| formula | symmetry | theory | N(E) within ~0.2 eV of EF [states/eV per atom] | Drude ħω_p (rms average over x, y and z) [eV] | in-plane Drude plasma frequency [eV] | Drude plasma frequency for light polarized along c [eV] | ρ0λ averaged over transport directions [10⁻¹⁶ Ω m²] | product of resistivity and electron mean free path in the ab plane [10⁻¹⁶ Ω m²] |
|---|---|---|---|---|---|---|---|---|
| Ti2C | P-3m1 | r²SCAN | 0.702 | 3.516 | 3.869 | 2.672 | 14.02 | 11.55 |